Calculated properties

Formula, Symmetry, Theory, Result
SiI3, R-3, HSE06+D3, energy of formation -0.38 eV/atom
CsAuSe4, C2/m, HSE06, calculated least direct gap 1.54 eV
CrFeBi2O6, R3, r2SCAN, density 8.46 g/cm³; energy above competing phases 24 meV/atom; cohesive energy 4.62 eV/atom
Sn2TaSc2B4, P-6m2, r2SCAN, volume 14.0 Å³/atom